DFT results

HSE06 predicts that a neutral O vacancy defect (site 4 of 6) in Sc3ZrO6 in P21/m (40-atom host supercell) (remark: doubtful: the k-points may have missed a band edge, or a crossing of bands) has a DOS near E_F (about ±0.4 eV) of 0.047 states/eV per atom.

HSE06 gives a neutral C interstitial defect in CoNi2Sb in P4/mmm (32-atom host supercell) a DOS near E_F (about ±0.4 eV) of 0.414 states/eV per atom.

r2SCAN predicts that La3Cu in Pnma has a DOS near E_F (about ±0.4 eV) of 1.177 states/eV per atom.

HSE06 predicts that Hf3NbAl8 in Cm has a DOS near E_F (about ±0.4 eV) of 0.324 states/eV per atom.